optB88-vdW run on RuSn2 (I4/mcm), Mg substituting for Sn, 1 in 16 finished: density of states N(E) averaged over approximately EF ± 0.4 eV = 0.686 states/eV per atom
r2SCAN meta-GGA run on Ga1 Hf4 Zn1 (P4/mcc), Tl_{Ga} center, 1/4 substitution finished: density of states N(E) averaged over approximately EF ± 0.4 eV = 1.044 states/eV per atom
v2-sregTM run on Au2CuIn2Sn (P-4m2), Pt substituting for Cu, 1 in 4 finished: density of states N(E) averaged over approximately EF ± 0.4 eV = 0.386 states/eV per atom
HSE12 run on Nb3 Se8 W1, freestanding sheet finished: density of states N(E) averaged over approximately EF ± 0.4 eV = 0.286 states/eV per atom